Computed values

| Crystal | System | Functional | Remark | Result |
|---|---|---|---|---|
| unsupported 8-cation-layer HfO2 (110) slab cleaved from the cubic Fm-3m phase | with 2 H2O taken up on each face per 36 Å² cell | r²SCAN+rVV10 | not checked against measurements; the film left that phase as it relaxed, and what it became depends on the search; sensitive to the arrangement of H; the k-mesh can miss a band edge | E_vac − E_VBM averaged over both surfaces 5.81 eV; χ (mean of both faces) 0.91 eV; calculated band gap Eg (counting any surface states) 4.91 eV |
| free-standing (101) slab of tetragonal (P42/nmc) Hf0.5Zr0.5O2 with 8 cation layers | indexed on a 3.6 × 3.6 × 5.2 Å cell, Hf and Zr in alternate planes, with 4 H2O taken up on each face per 45 Å² cell | r²SCAN+rVV10 | the same calculation in HSE06 missed its lab check; sensitive to the arrangement of H; the k-mesh can miss a band edge | bulk-referenced ionization potential (average of the two surfaces) 5.80 eV |